Computed values

compound & symmetry & method & phonon-limited resistivity at 300 K [μΩ cm] & measured \\
\hline
Ti2ZnC & P63/mmc & r²SCAN & 28.0 & - \\
PtCu3 & Pm-3m & r²SCAN & 3.2 & resistivity 2.7 μΩ cm (298 K, ordered, phonon part only) \\
ZrPtGa & P-62c, #190 & r²SCAN & 180.0 & - \\
MgNiGe & Pnma, #62 & r²SCAN & 18.0 & - \\
LaRh2P2 & P4/nmm & r²SCAN & 57.0 & - \\
Ti3SiC & Cmcm & r²SCAN & 28.0 & - \\
VWMo & I4mm, #107 & r²SCAN & 4.0 & - \\
YPdCuSi2 & I-4m2, #119 & r²SCAN & 11.0 & - \\
Ti3TaN4 & Pm-3m, #221 & r²SCAN & 24.0 & - \\
NiAs-type IrSb & - & PBEsol with spin–orbit coupling & 28.0 & - \\
SmPd2Ge2 & I4/mmm, #139 & r²SCAN & 20.0 & - \\
Y2NiCu3Ga4 & P-4m2, #115 & r²SCAN & 21.0 & - \\